First-principles data

With HSE06, we obtain for a Si dangling bond (backed by three O) near the interface of SiO2 on Si0.75Ge0.25(001) strained to Si (3.6 Å into the amorphous SiO2 from interface 2, total charge 0, reaction: Si-H + H2O → Si-OH + H2) (remark: one path at one site in one model; an end point may not be fully relaxed; the path dips below its start; the products have a lower arrangement; not checked against measurements) a reaction energy (final less initial state) of -0.38 eV.

With ωB97M-V/C-PCM//B3LYP-D4, we obtain for the Si–O cleavage reaction of SiH3-OH with HF2⁻ (solvent: water) (3 extra explicit H2O, [etchant] = 1 M, associative pathway) (remark: this method missed its lab check; the change with temperature is unreliable) a log10 of the Eyring rate per bond in s⁻¹ (80 °C, 1 mol/L of etchant) of 2.9.

Calculations on an isolated O⁰–Tl⁰ atom pair (state: lowest found, ratio: interaction energy / unscreened nuclear repulsion energy) with scalar-relativistic r2SCAN (remark: not checked against measurements) yield a screening function (0.5 Å apart) of 0.0544, a screening function (0.6 Å apart) of 0.0362 and a screening function (0.7 Å apart) of 0.0245.

Calculations on an O atom (bonded to 1 In and 2 Zn; 3.22 Å from the defect) at an O vacancy holding one H (charge +1; as H on metal; the missing O was bonded to 1 In, 2 Ga and 1 Zn; nearest metals Ga at 1.7 Å, In at 2.5 Å, Ga at 2.6 Å, Zn at 2.7 Å and Ga at 3.4 Å) in low-density a-InGaZnO4 (ρ = 5.53 g/cm³) with r2SCAN (remark: not checked against measurements; a learned potential made the glass; without the cell's charged background, about 0.2 eV higher per unit of positive charge; with the core hole its sign may differ) yield an initial-state O 1s binding-energy shift (relative to its element's mean in the defect-free film) of -0.29 eV and an initial-state O 1s binding-energy shift (relative to the same atom without the defect) of 0.11 eV.

Calculations on a C atom (bonded to 3 H and C) of intact adsorbed GaEt3 on bare TiSi2 (001) substrate (C54 phase) (0.64 nm⁻² coverage) with RPBE ΔSCF on r2SCAN+rVV10 geometries (remark: not checked against measurements; the thin slab distorts; the surface is metastable, as it has a lower form; at best metastable, as a reacted form is lower) yield a core-level C 1s binding-energy shift (relative to C bonded to 3 H and C in gaseous GaEt3, after adding the adsorbate-free surface's work function) of -1.58 eV.

With HISS, we obtain for the gold interstitial (Au_i) in monoclinic HfO2 [P2_1/c] (total magnetization (μB): 0 for q = +1, 1 for q = 0) (remark: one charge is never the lowest (negative U); such values missed their lab check) a relaxation energy (charge +1, from the geometry of charge 0) of 1.26 eV, a Huang Rhys factor (charge +1, from the geometry of charge 0) of 34, an effective phonon energy (charge +1, along the +1/0 configuration coordinate) of 32 meV, a relaxation energy (charge 0, from the geometry of charge +1) of 1.29 eV, a Huang Rhys factor (charge 0, from the geometry of charge +1) of 36 and an effective phonon energy (charge 0, along the +1/0 configuration coordinate) of 31 meV.

Calculations on dissociative ionization of gaseous HfCl3(NH2) into HfCl2(NH2) + Cl⁺ + 2 e⁻ by electron impact with ωB97M-V//ωB97X-D3(BJ) (remark: not checked against measurements) yield a thermochemical threshold energy at 0 K of 18.27 eV.

With HISS, we obtain for germanium replacing nitrogen (GeN) in w-AlN (total magnetization (μB): 0 for q = +5, 1 for q = +4) (remark: one charge is never the lowest (negative U); an unsure charge correction; the carrier changes its orbital on the way; one vibration describes it poorly; such barriers missed their lab check, and real ones can be far lower) a Marcus capture barrier (electron capture at charge +5) of 1.13 eV, a classical capture barrier from the configuration-coordinate curves (hole capture at charge +4) of 0.00 eV and a Marcus capture barrier (hole capture at charge +4) of 0.00 eV.

Calculations on Co substituting Si at the Σ3 (112)[1-10] symmetric tilt GB in Fm3̄m fluorite CoSi2 (substituting on the most open Si site, one antisite atom per 1.04 nm²) with r2SCAN (remark: not checked against measurements; the antisite atom relaxes over 1 Å off that site) yield a segregation energy from a substitutional site in bulk CoSi2 (negative if bound) of 0.25 eV.

Calculations on the gas-phase reaction Cr(vtms)(CO)5 → Cr(CO)5 + SiMe3(vinyl) (vtms: vinyltrimethylsilane) with a collision-limit estimate on CCSD(T)//PBE0-D3(BJ) (remark: not checked against measurements; the program warned about an electronic state) yield a log10 of an upper bound on the high-pressure rate constant in s⁻¹ (200 °C) of 5.4, a log10 of an upper bound on the high-pressure rate constant in s⁻¹ (300 °C) of 7.9 and a log10 of an upper bound on the high-pressure rate constant in s⁻¹ (400 °C) of 9.7.

Calculations on a freestanding (100) thin film (t = 1.12 nm) of PtSi [Pnma] (16-atomic-layer slab, both surfaces Si-terminated, unrelaxed spacing of 0.96 Å to the subsurface Pt layer, T = 300 K, transport along [010]) with PBEsol + non-self-consistent spin-orbit coupling on rescaled r2SCAN geometries (remark: not checked against measurements) yield a ballistic conductance per width (Fermi level shifted by -0.2 eV) of 7.02 G₀/nm, a ballistic conductance per width (Fermi level shifted by -0.1 eV) of 6.25 G₀/nm, a ballistic conductance per width (Fermi level shifted by +0.1 eV) of 5.90 G₀/nm and a ballistic conductance per width (Fermi level shifted by +0.2 eV) of 5.32 G₀/nm.

Calculations on the mean line of the regular Mo atoms inside the electrode in a stack of Mo(110)–amorphous Al2O3–Mo(110) junction with O added at an areal density of 6.2 nm⁻² with PBEsol on r2SCAN geometries (remark: one small model of the interface; the stack has a lower, rebuilt form) yield a standard deviation over atoms of the initial-state Mo 3d shift of 0.01 eV.

With PBE0-D3(BJ)/SMD//B3LYP-D4, we obtain for the oxidation of the Si–Si bond in the silicon cluster model SiHF2-SiH3 by HO2⁻ in aqueous solution (multistep oxidation in 1 M etchant with 3 extra explicit solvent waters) (remark: this method missed its lab check) a Gibbs energy of the product complex relative to the separated reactants (25 °C) of -574.7 kJ/mol.

With r2SCAN+rVV10, we obtain for a shorted capacitor of wurtzite Al0.75Sc0.25N (0001) between Zr(0001) electrodes (8 cation planes thick, ordered alloy with zigzag chains of the rarer cation, hcp Zr strained to fit the film, single domain, at the interface that the polarization points away from) (remark: not checked against measurements; an interface reacted) a distance from the film's outermost cations to the electrode's first plane of 2.27 Å, a buckling of the electrode's first plane of 0.08 Å, a Bader charge of the nearer half of the electrode of 16.81 e/nm², a mean Bader charge of the film's outermost N of -2.10 e and a greatest height of the film's N beyond its outermost cations of 3.58 Å.

With RPBE ΔSCF on r2SCAN+rVV10 geometries, we obtain for a Cl atom (in BCl2; bonded to B, and to Ru of the surface) of reacted BCl3 (split into BCl2 (on O and Ru) and Cl (on Ru)) on (0001) face of ruthenium with 25% of its hcp hollows filled by oxygen in a 2×2 superstructure (0.99 nm⁻² coverage) (remark: its lab check passed, but had no case like this; other products may be lower) a core-level Cl 2p3/2 binding energy (from the Fermi level, calibrated to one measured line) of 199.53 eV.

With HSE06 on r2SCAN+rVV10 geometries, we obtain for Al in place of Zr paired with a vacancy of O at the 180° domain wall on (010) in polar orthorhombic (Pca21) ZrO2 (with the tetragonal pattern reversed and the polar layers in register, which is locally Pbca, charge +1, defect at (0, 0, 0) and (-0.25, -0.25, 0.25) of the non-polar parent's cell, 3-fold O site, one defect per 54 Å² of wall) (remark: not checked against measurements; uncorrected for its images' field, which can attract the wall) a binding energy to the wall (positive if they attract) of 0.044 eV and a size of its energy difference between the two domains of 0.000 eV.